Relaxed structures from a DFT study of HCOOH adsorbed on Rh(211) precovered with 1.7 (Cp) per nm²

They can include metastable forms and reference structures, such as a clean host or a free molecule. Learned potentials proposed many of the starting structures, and made any amorphous part.

A slab (C16H17O2Rh120), relaxed in rev-vdW-DF2 with the first 60 atoms held:
155
Lattice="13.4753 0 0 -2.6951 13.2031 0 0 0 25" pbc="T T F"
Rh 6.738 0 6
Rh -0.27 1.32 6
Rh 6.199 2.641 6
Rh -0.808 3.961 6
Rh 5.66 5.281 6
Rh -1.347 6.601 6
Rh 5.121 7.922 6
Rh -1.887 9.242 6
Rh 4.582 10.562 6
Rh -2.426 11.883 6
Rh 2.156 0.44 6.778
Rh 8.624 1.76 6.778
Rh 1.617 3.081 6.778
Rh 8.085 4.401 6.778
Rh 1.078 5.721 6.778
Rh 7.546 7.042 6.778
Rh 0.539 8.362 6.778
Rh 7.007 9.682 6.778
Rh 0 11.002 6.778
Rh 6.468 12.323 6.778
Rh 11.05 0.88 7.556
Rh 4.043 2.2 7.556
Rh 10.511 3.521 7.556
Rh 3.504 4.841 7.556
Rh 9.972 6.161 7.556
Rh 2.965 7.482 7.556
Rh 9.433 8.802 7.556
Rh 2.426 10.122 7.556
Rh 8.894 11.443 7.556
Rh 1.887 12.763 7.556
Rh 0 0 8.334
Rh 6.468 1.32 8.334
Rh -0.539 2.641 8.334
Rh 5.929 3.961 8.334
Rh -1.078 5.281 8.334
Rh 5.39 6.601 8.334
Rh -1.617 7.922 8.334
Rh 4.851 9.242 8.334
Rh -2.156 10.562 8.334
Rh 4.312 11.883 8.334
Rh 8.894 0.44 9.112
Rh 1.887 1.76 9.112
Rh 8.355 3.081 9.112
Rh 1.347 4.401 9.112
Rh 7.816 5.721 9.112
Rh 0.808 7.042 9.112
Rh 7.277 8.362 9.112
Rh 0.27 9.682 9.112
Rh 6.738 11.002 9.112
Rh -0.269 12.323 9.112
Rh 4.312 0.88 9.89
Rh 10.78 2.2 9.89
Rh 3.773 3.521 9.89
Rh 10.241 4.841 9.89
Rh 3.234 6.161 9.89
Rh 9.702 7.482 9.89
Rh 2.695 8.802 9.89
Rh 9.163 10.122 9.89
Rh 2.156 11.443 9.89
Rh 8.624 12.763 9.89
Rh 13.187 1.317 10.646
Rh 12.659 3.958 10.64
Rh 6.179 2.639 10.688
Rh 5.639 5.28 10.673
Rh 12.109 6.605 10.659
Rh 5.106 7.919 10.658
Rh 11.579 9.24 10.66
Rh 4.567 10.556 10.661
Rh 11.033 11.874 10.663
Rh 4.019 13.201 10.673
Rh 2.132 0.421 11.4
Rh 8.582 1.755 11.396
Rh 1.59 3.076 11.394
Rh 8.045 4.404 11.405
Rh 1.046 5.725 11.399
Rh 7.519 7.042 11.415
Rh 0.524 8.373 11.409
Rh 6.993 9.661 11.409
Rh -0.011 10.989 11.415
Rh 6.446 12.31 11.383
Rh 11.041 0.88 12.166
Rh 4.047 2.193 12.169
Rh 10.487 3.542 12.182
Rh 3.511 4.849 12.18
Rh 9.969 6.165 12.216
Rh 2.966 7.501 12.194
Rh 9.433 8.797 12.184
Rh 2.428 10.122 12.191
Rh 8.897 11.417 12.188
Rh 1.903 12.748 12.206
Rh 12.917 2.649 13.02
Rh 12.383 5.285 13.022
Rh 5.382 6.619 13.037
Rh -1.608 7.928 13.029
Rh 4.854 9.249 13.04
Rh 11.314 10.546 13.025
Rh 4.317 11.874 13.023
Rh 10.761 13.197 13.024
Rh 5.908 3.979 13.242
Rh 6.463 1.286 13.253
Rh 8.91 0.414 13.681
Rh 1.803 1.755 13.687
Rh 8.344 3.065 13.714
Rh 1.295 4.394 13.695
Rh 7.819 5.729 13.674
Rh 0.789 7.009 13.675
Rh 6.715 11.02 13.675
Rh -0.331 12.326 13.684
Rh 7.223 8.36 13.835
Rh 0.205 9.667 13.829
Rh 4.149 0.89 14.42
Rh 10.758 2.167 14.394
Rh 3.625 3.48 14.422
Rh 10.26 4.81 14.448
Rh 3.158 6.13 14.405
Rh 8.581 12.775 14.4
Rh 9.659 7.48 14.461
Rh 2.627 8.761 14.471
Rh 9.095 10.141 14.469
Rh 2.079 11.43 14.464
C 6.646 1.529 15.476
C 7.299 2.866 15.486
C 6.177 3.845 15.469
H -0.908 5.473 15.49
H 7.211 0.654 15.819
H 6.352 4.872 15.808
C 5.26 1.699 15.974
C 4.968 3.154 15.974
C 7.388 8.376 16
C 0.347 9.691 15.992
H 8.112 3.032 16.218
C 8.48 7.413 16.275
H 6.355 8.145 16.286
C 1.416 8.707 16.277
H -0.692 9.482 16.271
C 7.963 9.711 16.276
C 0.947 11.017 16.268
O -0.794 5.487 16.509
O 10.518 4.782 16.585
H 8.3 6.379 16.574
H 1.202 7.678 16.567
C 9.682 8.144 16.563
C 2.631 9.411 16.574
C 9.361 9.57 16.57
H 7.349 10.567 16.559
C 2.341 10.845 16.566
H 0.346 11.881 16.556
H 4.91 1.077 16.814
H 4.404 3.596 16.81
H 10.575 7.738 17.04
H 9.987 10.324 17.048
H 2.985 11.583 17.047
C 11.59 5.099 17.116
H 3.509 8.982 17.057
H 11.698 5.072 18.212

A slab (C16H17O2Rh120), relaxed in rev-vdW-DF2 with the first 60 atoms held:
155
Lattice="13.4753 0 0 -2.6951 13.2031 0 0 0 25" pbc="T T F"
Rh 6.738 0 6
Rh -0.27 1.32 6
Rh 6.199 2.641 6
Rh -0.808 3.961 6
Rh 5.66 5.281 6
Rh -1.347 6.601 6
Rh 5.121 7.922 6
Rh -1.887 9.242 6
Rh 4.582 10.562 6
Rh -2.426 11.883 6
Rh 2.156 0.44 6.778
Rh 8.624 1.76 6.778
Rh 1.617 3.081 6.778
Rh 8.085 4.401 6.778
Rh 1.078 5.721 6.778
Rh 7.546 7.042 6.778
Rh 0.539 8.362 6.778
Rh 7.007 9.682 6.778
Rh 0 11.002 6.778
Rh 6.468 12.323 6.778
Rh 11.05 0.88 7.556
Rh 4.043 2.2 7.556
Rh 10.511 3.521 7.556
Rh 3.504 4.841 7.556
Rh 9.972 6.161 7.556
Rh 2.965 7.482 7.556
Rh 9.433 8.802 7.556
Rh 2.426 10.122 7.556
Rh 8.894 11.443 7.556
Rh 1.887 12.763 7.556
Rh 0 0 8.334
Rh 6.468 1.32 8.334
Rh -0.539 2.641 8.334
Rh 5.929 3.961 8.334
Rh -1.078 5.281 8.334
Rh 5.39 6.601 8.334
Rh -1.617 7.922 8.334
Rh 4.851 9.242 8.334
Rh -2.156 10.562 8.334
Rh 4.312 11.883 8.334
Rh 8.894 0.44 9.112
Rh 1.887 1.76 9.112
Rh 8.355 3.081 9.112
Rh 1.347 4.401 9.112
Rh 7.816 5.721 9.112
Rh 0.808 7.042 9.112
Rh 7.277 8.362 9.112
Rh 0.27 9.682 9.112
Rh 6.738 11.002 9.112
Rh -0.269 12.323 9.112
Rh 4.312 0.88 9.89
Rh 10.78 2.2 9.89
Rh 3.773 3.521 9.89
Rh 10.241 4.841 9.89
Rh 3.234 6.161 9.89
Rh 9.702 7.482 9.89
Rh 2.695 8.802 9.89
Rh 9.163 10.122 9.89
Rh 2.156 11.443 9.89
Rh 8.624 12.763 9.89
Rh 13.19 1.319 10.654
Rh 6.183 2.635 10.655
Rh 12.642 3.953 10.656
Rh 5.642 5.281 10.653
Rh 12.106 6.604 10.662
Rh 5.109 7.922 10.659
Rh 11.576 9.241 10.663
Rh 4.571 10.559 10.668
Rh 11.033 11.875 10.669
Rh 4.029 13.198 10.659
Rh 2.132 0.422 11.397
Rh 8.605 1.735 11.428
Rh 1.591 3.075 11.387
Rh 8.058 4.395 11.402
Rh 1.042 5.725 11.399
Rh 7.523 7.048 11.415
Rh 0.522 8.372 11.412
Rh 7 9.678 11.417
Rh -0.014 10.985 11.414
Rh 6.453 12.326 11.422
Rh 11.047 0.884 12.182
Rh 4.038 2.189 12.174
Rh 10.504 3.519 12.217
Rh 3.496 4.849 12.172
Rh 9.974 6.161 12.217
Rh 2.966 7.503 12.196
Rh 9.436 8.801 12.189
Rh 2.428 10.123 12.194
Rh 8.899 11.443 12.216
Rh 1.893 12.744 12.197
Rh 13.47 0.01 13.028
Rh 6.452 1.317 13.022
Rh 12.935 2.635 13.041
Rh 5.908 3.961 13.03
Rh -1.076 5.278 13.035
Rh 5.379 6.604 13.037
Rh -1.607 7.93 13.032
Rh 4.851 9.243 13.03
Rh -2.155 10.562 13.039
Rh 4.303 11.88 13.022
Rh 1.863 1.769 13.692
Rh 8.309 3.102 13.67
Rh 1.336 4.384 13.693
Rh 7.788 5.693 13.674
Rh 0.804 7.011 13.678
Rh 6.709 10.998 13.662
Rh -0.298 12.351 13.681
Rh 7.213 8.328 13.818
Rh 0.219 9.672 13.829
Rh 8.823 0.43 13.883
Rh 4.242 0.902 14.41
Rh 3.716 3.507 14.409
Rh 10.243 4.842 14.448
Rh 3.184 6.113 14.41
Rh 8.613 12.773 14.438
Rh 10.706 2.211 14.472
Rh 9.644 7.463 14.456
Rh 2.641 8.766 14.476
Rh 9.08 10.099 14.47
Rh 2.087 11.455 14.477
H -0.79 5.493 15.434
C 8.473 1.068 15.969
C 7.359 8.274 15.979
C 0.352 9.694 15.992
C 6.302 12.94 16.014
H 7.418 1.325 16.08
H 5.686 12.048 16.146
C 7.889 9.624 16.247
C 9.569 1.998 16.297
C 8.476 7.347 16.267
H 6.331 8.011 16.253
C 1.423 8.712 16.277
H -0.688 9.48 16.265
C 0.946 11.021 16.276
C 7.742 13.005 16.342
C 10.759 1.221 16.511
O -0.669 5.54 16.453
H 7.235 10.448 16.522
O 10.611 4.95 16.582
H 8.322 6.307 16.559
H 1.212 7.682 16.565
C 9.651 8.117 16.565
C 2.635 9.42 16.578
C 9.286 9.533 16.566
C 2.339 10.853 16.578
H 0.344 11.883 16.564
H 9.389 2.985 16.721
H 11.652 1.566 17.031
H 10.553 7.741 17.048
H 8.223 12.248 16.967
C 11.703 5.238 17.085
H 3.512 8.991 17.065
H 9.88 10.302 17.064
H 2.972 11.594 17.068
H 11.821 5.263 18.181

A slab (C16H17O2Rh120), relaxed in rev-vdW-DF2 with the first 60 atoms held:
155
Lattice="13.4753 0 0 -2.6951 13.2031 0 0 0 25" pbc="T T F"
Rh 6.738 0 6
Rh -0.27 1.32 6
Rh 6.199 2.641 6
Rh -0.808 3.961 6
Rh 5.66 5.281 6
Rh -1.347 6.601 6
Rh 5.121 7.922 6
Rh -1.887 9.242 6
Rh 4.582 10.562 6
Rh -2.426 11.883 6
Rh 2.156 0.44 6.778
Rh 8.624 1.76 6.778
Rh 1.617 3.081 6.778
Rh 8.085 4.401 6.778
Rh 1.078 5.721 6.778
Rh 7.546 7.042 6.778
Rh 0.539 8.362 6.778
Rh 7.007 9.682 6.778
Rh 0 11.002 6.778
Rh 6.468 12.323 6.778
Rh 11.05 0.88 7.556
Rh 4.043 2.2 7.556
Rh 10.511 3.521 7.556
Rh 3.504 4.841 7.556
Rh 9.972 6.161 7.556
Rh 2.965 7.482 7.556
Rh 9.433 8.802 7.556
Rh 2.426 10.122 7.556
Rh 8.894 11.443 7.556
Rh 1.887 12.763 7.556
Rh 0 0 8.334
Rh 6.468 1.32 8.334
Rh -0.539 2.641 8.334
Rh 5.929 3.961 8.334
Rh -1.078 5.281 8.334
Rh 5.39 6.601 8.334
Rh -1.617 7.922 8.334
Rh 4.851 9.242 8.334
Rh -2.156 10.562 8.334
Rh 4.312 11.883 8.334
Rh 8.894 0.44 9.112
Rh 1.887 1.76 9.112
Rh 8.355 3.081 9.112
Rh 1.347 4.401 9.112
Rh 7.816 5.721 9.112
Rh 0.808 7.042 9.112
Rh 7.277 8.362 9.112
Rh 0.27 9.682 9.112
Rh 6.738 11.002 9.112
Rh -0.269 12.323 9.112
Rh 4.312 0.88 9.89
Rh 10.78 2.2 9.89
Rh 3.773 3.521 9.89
Rh 10.241 4.841 9.89
Rh 3.234 6.161 9.89
Rh 9.702 7.482 9.89
Rh 2.695 8.802 9.89
Rh 9.163 10.122 9.89
Rh 2.156 11.443 9.89
Rh 8.624 12.763 9.89
Rh 13.2 1.322 10.635
Rh 11.025 11.874 10.647
Rh 6.178 2.64 10.673
Rh 12.651 3.965 10.658
Rh 5.644 5.28 10.659
Rh 12.117 6.601 10.658
Rh 5.108 7.918 10.662
Rh 11.571 9.233 10.66
Rh 4.559 10.561 10.674
Rh 4.023 13.202 10.69
Rh 2.125 0.434 11.396
Rh 8.584 1.765 11.406
Rh 1.588 3.085 11.395
Rh 8.055 4.403 11.414
Rh 1.062 5.732 11.412
Rh 7.531 7.023 11.409
Rh 0.527 8.347 11.414
Rh 6.988 9.677 11.389
Rh -0.025 10.982 11.401
Rh 6.429 12.316 11.398
Rh 11.035 0.891 12.171
Rh 4.051 2.208 12.18
Rh 10.511 3.539 12.192
Rh 3.504 4.86 12.196
Rh 9.969 6.161 12.183
Rh 2.968 7.482 12.191
Rh 9.433 8.781 12.191
Rh 2.443 10.106 12.205
Rh 8.885 11.458 12.2
Rh 1.891 12.756 12.169
Rh 13.458 0.005 13
Rh 12.917 2.642 13.006
Rh 5.915 3.979 13.036
Rh -1.074 5.284 13.026
Rh 5.391 6.609 13.042
Rh 11.852 7.907 13.023
Rh 4.858 9.235 13.023
Rh 11.303 10.554 13.022
Rh 6.449 1.336 13.244
Rh 4.311 11.843 13.253
Rh 8.877 0.426 13.721
Rh 1.833 1.755 13.695
Rh 8.353 3.09 13.677
Rh 1.32 4.362 13.676
Rh 7.251 8.377 13.676
Rh 0.209 9.685 13.683
Rh 6.771 10.985 13.692
Rh -0.353 12.318 13.686
Rh 7.759 5.72 13.836
Rh 0.742 7.026 13.823
Rh 4.161 0.839 14.423
Rh 10.754 2.15 14.447
Rh 3.693 3.488 14.407
Rh 9.131 10.106 14.408
Rh 1.992 11.451 14.417
Rh 10.192 4.834 14.455
Rh 3.159 6.118 14.473
Rh 9.637 7.491 14.472
Rh 2.616 8.788 14.465
Rh 8.631 12.748 14.465
C 7.833 0.216 15.489
C 6.71 1.195 15.471
C 4.484 12.081 15.474
H 6.883 2.222 15.812
H 5.049 11.208 15.82
C 5.501 0.503 15.976
H 0.023 2.143 16.027
C 7.93 5.734 16.002
C 0.866 7.051 15.983
C 3.1 12.252 15.976
O 11.94 0.315 16.239
H 8.635 0.372 16.235
C 11.672 1.602 16.273
C 9.005 4.75 16.27
H 6.894 5.52 16.29
C 1.929 6.062 16.27
H -0.174 6.844 16.259
C 8.531 7.056 16.288
C 1.471 8.374 16.264
O 12.719 2.463 16.54
H 8.796 3.72 16.563
H 1.707 5.034 16.559
C 10.222 5.452 16.565
C 3.146 6.759 16.576
C 9.927 6.884 16.575
H 7.935 7.919 16.586
C 2.863 8.194 16.569
H 0.874 9.239 16.553
H 4.936 0.944 16.812
H 2.749 11.629 16.814
H 10.784 1.918 16.872
H 11.111 5.013 17.022
H 10.57 7.626 17.049
H 4.017 6.325 17.067
H 3.507 8.928 17.056

A slab (C16H17O2Rh120), relaxed in rev-vdW-DF2 with the first 60 atoms held:
155
Lattice="13.4753 0 0 -2.6951 13.2031 0 0 0 25" pbc="T T F"
Rh 6.738 0 6
Rh -0.27 1.32 6
Rh 6.199 2.641 6
Rh -0.808 3.961 6
Rh 5.66 5.281 6
Rh -1.347 6.601 6
Rh 5.121 7.922 6
Rh -1.887 9.242 6
Rh 4.582 10.562 6
Rh -2.426 11.883 6
Rh 2.156 0.44 6.778
Rh 8.624 1.76 6.778
Rh 1.617 3.081 6.778
Rh 8.085 4.401 6.778
Rh 1.078 5.721 6.778
Rh 7.546 7.042 6.778
Rh 0.539 8.362 6.778
Rh 7.007 9.682 6.778
Rh 0 11.002 6.778
Rh 6.468 12.323 6.778
Rh 11.05 0.88 7.556
Rh 4.043 2.2 7.556
Rh 10.511 3.521 7.556
Rh 3.504 4.841 7.556
Rh 9.972 6.161 7.556
Rh 2.965 7.482 7.556
Rh 9.433 8.802 7.556
Rh 2.426 10.122 7.556
Rh 8.894 11.443 7.556
Rh 1.887 12.763 7.556
Rh 0 0 8.334
Rh 6.468 1.32 8.334
Rh -0.539 2.641 8.334
Rh 5.929 3.961 8.334
Rh -1.078 5.281 8.334
Rh 5.39 6.601 8.334
Rh -1.617 7.922 8.334
Rh 4.851 9.242 8.334
Rh -2.156 10.562 8.334
Rh 4.312 11.883 8.334
Rh 8.894 0.44 9.112
Rh 1.887 1.76 9.112
Rh 8.355 3.081 9.112
Rh 1.347 4.401 9.112
Rh 7.816 5.721 9.112
Rh 0.808 7.042 9.112
Rh 7.277 8.362 9.112
Rh 0.27 9.682 9.112
Rh 6.738 11.002 9.112
Rh -0.269 12.323 9.112
Rh 4.312 0.88 9.89
Rh 10.78 2.2 9.89
Rh 3.773 3.521 9.89
Rh 10.241 4.841 9.89
Rh 3.234 6.161 9.89
Rh 9.702 7.482 9.89
Rh 2.695 8.802 9.89
Rh 9.163 10.122 9.89
Rh 2.156 11.443 9.89
Rh 8.624 12.763 9.89
Rh 13.195 1.318 10.67
Rh 6.183 2.633 10.668
Rh 12.653 3.955 10.659
Rh 5.645 5.28 10.654
Rh 12.11 6.591 10.654
Rh 5.099 7.917 10.657
Rh 11.568 9.244 10.654
Rh 4.562 10.563 10.662
Rh 11.035 11.883 10.661
Rh 4.03 13.202 10.664
Rh 2.147 0.437 11.419
Rh 8.611 1.744 11.412
Rh 1.602 3.084 11.426
Rh 8.063 4.386 11.398
Rh 1.058 5.69 11.426
Rh 7.523 7.037 11.39
Rh 0.506 8.355 11.4
Rh 6.976 9.685 11.398
Rh -0.027 11.013 11.411
Rh 6.452 12.332 11.413
Rh 11.054 0.882 12.195
Rh 4.049 2.2 12.22
Rh 10.515 3.507 12.197
Rh 3.504 4.838 12.183
Rh 9.964 6.166 12.197
Rh 2.962 7.464 12.19
Rh 9.425 8.794 12.195
Rh 2.428 10.133 12.191
Rh 8.893 11.458 12.197
Rh 1.888 12.767 12.191
Rh 0.001 0.002 13.033
Rh 6.469 1.321 13.039
Rh 12.93 2.642 13.026
Rh 5.927 3.971 13.027
Rh 12.386 5.277 13.024
Rh 5.39 6.595 13.04
Rh 11.84 7.923 13.031
Rh 4.846 9.235 13.034
Rh 11.308 10.568 13.039
Rh 4.316 11.891 13.032
Rh 1.863 1.758 13.668
Rh 8.323 3.105 13.679
Rh 7.791 5.727 13.693
Rh 0.771 7.062 13.666
Rh 7.254 8.348 13.692
Rh 0.247 9.657 13.669
Rh 6.717 10.968 13.677
Rh 8.841 0.43 13.824
Rh -0.329 12.291 13.821
Rh 1.285 4.401 13.897
Rh 3.768 3.536 14.443
Rh 10.172 4.838 14.403
Rh 2.638 8.792 14.394
Rh 9.097 10.097 14.401
Rh 4.239 0.851 14.477
Rh 10.71 2.211 14.477
Rh 3.175 6.194 14.473
Rh 9.687 7.478 14.462
Rh 2.101 11.4 14.465
Rh 8.564 12.725 14.475
H -1.368 8.071 15.44
C 8.97 0.454 15.988
C 1.474 3.744 16.032
C 0.961 5.08 15.984
C -0.186 12.236 15.981
H -0.092 5.343 16.097
H 0.852 2.858 16.177
H 7.93 0.24 16.26
C 3.07 0.371 16.258
C 9.565 1.779 16.273
C 2.066 6.004 16.311
C 0.91 11.283 16.27
H -1.22 11.996 16.255
C 7.345 12.675 16.272
C 2.915 3.799 16.351
H 2.435 1.207 16.546
C 3.25 5.215 16.516
O -1.241 8.097 16.459
C 4.465 0.244 16.574
C 11.253 0.177 16.576
C 10.958 1.61 16.576
H 8.963 2.643 16.56
O 10.021 7.565 16.582
H 0.723 10.247 16.557
H 7.132 11.644 16.56
C 2.102 12.022 16.576
H 1.89 6.99 16.743
H 3.395 3.038 16.975
H 4.151 5.558 17.023
H 5.077 1 17.069
H 11.591 2.35 17.068
C 11.116 7.83 17.088
H 2.993 11.614 17.054
H 9.434 12.951 17.064
H 11.229 7.859 18.184
